Simulation summary

monoclinic Y₆As₃TeSe₂ [C2/m, #12] by r2SCAN+rVV10 => resistivity times mean free path along worst axis 26.1 ×10⁻¹⁶ Ω m²
orthorhombic Al₅CuNiBa [Imm2, #44] by r²SCAN => resistivity times mean free path along worst axis 21.5 ×10⁻¹⁶ Ω m²
hexagonal Co₆CaP₄ [P6̄m2, #187] by r²SCAN => resistivity times mean free path along worst axis 75.5 ×10⁻¹⁶ Ω m²
Hf3In5 [Cmmm] by r²SCAN => resistivity times mean free path along worst axis 21.2 ×10⁻¹⁶ Ω m²
orthorhombic Zn₆Au₅Ru [Cmmm, #65] by r²SCAN => resistivity times mean free path along worst axis 19.2 ×10⁻¹⁶ Ω m²
monoclinic AuIrLa₄ [P2₁/m, #11] by r²SCAN => resistivity times mean free path along worst axis 23.5 ×10⁻¹⁶ Ω m²
trigonal Al₂LaGe₂ [P3̄m1, #164] by r²SCAN => resistivity times mean free path along worst axis 71.7 ×10⁻¹⁶ Ω m²
monoclinic Ta₂Se₃ [P2₁/m, #11] by r²SCAN => resistivity times mean free path along worst axis 83.0 ×10⁻¹⁶ Ω m²
La2NiPdC [P4/mmm] by r²SCAN => resistivity times mean free path along worst axis 26.2 ×10⁻¹⁶ Ω m²
hexagonal Bi₃Pd₃La [P6₃/m, #176] by r2SCAN+rVV10 => resistivity times mean free path along worst axis 29.0 ×10⁻¹⁶ Ω m²
AuTe2Se [C2/m] by r2SCAN+rVV10 => resistivity times mean free path along worst axis 15.2 ×10⁻¹⁶ Ω m²
tetragonal W₄TiSi₁₀ [I4/mmm, #139] by r²SCAN => resistivity times mean free path along worst axis 179 ×10⁻¹⁶ Ω m²